[DFT (r2SCAN)] Mg2Ce2Ba2N5 [P-3m1] (remark: the magnetic order is undecided): total magnetic moment per atom = 0.1 μ_B/atom
[r2SCAN+rVV10] rubidium tetrachlorocuprate [I4/mmm] (remark: the magnetic order is undecided): total magnetic moment per atom = 0.0 μ_B/atom
[DFT (r2SCAN)] Li3Ni2N2 [Pmm2]: total magnetic moment per atom = 0.0 μ_B/atom
[HSE06+D3] CrSc2MnN4 [C2]: total magnetic moment per atom = 0.0 μ_B/atom
[r2SCAN+rVV10] rubidium azide [R-3m]: total magnetic moment per atom = 0.0 μ_B/atom
[r2SCAN+rVV10] Sc3CNHCl [P2/m]: total magnetic moment per atom = 0.0 μ_B/atom
[DFT-PBE] CuIrDyGe2 [P4/nmm] (remark: 4f moments left out): total magnetic moment per atom = 0.0 μ_B/atom
[hybrid DFT (HSE06)] Hf5Lu2O13 [P1]: total magnetic moment per atom = 0.0 μ_B/atom
[r2SCAN+U] CrSi2O6 [C2] (remark: the magnetic order is undecided): total magnetic moment per atom = 0.2 μ_B/atom
[r2SCAN+D4] HS5O7N2 [P-1]: total magnetic moment per atom = 0.0 μ_B/atom
[DFT (r2SCAN)] RuNi3Li2O8 [R-3] (remark: the magnetic order is undecided): total magnetic moment per atom = 0.1 μ_B/atom
[r2SCAN+rVV10] ThLiCs2Br6 [R-3m]: total magnetic moment per atom = 0.0 μ_B/atom
[r2SCAN+rVV10] V2KF6 [Ima2]: total magnetic moment per atom = 0.6 μ_B/atom
[DFT (r2SCAN)] CoMn3CaB [P6/mmm]: total magnetic moment per atom = 1.8 μ_B/atom
[DFT-PBE] Th3Co2Si2 [Immm]: total magnetic moment per atom = 0.0 μ_B/atom
[DFT (r2SCAN)] C40 vanadium disilicide: total magnetic moment per atom = 0.1 μ_B/atom
[DFT (r2SCAN)] Fe2TaIn [Fm-3m]: total magnetic moment per atom = 0.0 μ_B/atom
[DFT (r2SCAN)] NaTcO5P [Pnma]: total magnetic moment per atom = 0.0 μ_B/atom
[DFT (r2SCAN)] SrSm3C [Pm-3m] (remark: 4f moments left out; the magnetic order is undecided): total magnetic moment per atom = 0.1 μ_B/atom
[r2SCAN+U] Ni5Mg2O4F6 [R-3m] (remark: the magnetic order is undecided): total magnetic moment per atom = 0.1 μ_B/atom
[hybrid DFT (HSE06)] CsYS2O8 [P-3]: total magnetic moment per atom = 0.0 μ_B/atom
[r2SCAN+rVV10] Cu3La3Sb4 [I-43d]: total magnetic moment per atom = 0.0 μ_B/atom
[r2SCAN+U] Fe3MnF12 [C2/c]: total magnetic moment per atom = 0.0 μ_B/atom
[DFT (r2SCAN)] CrNbH7 [C2/c]: total magnetic moment per atom = 0.0 μ_B/atom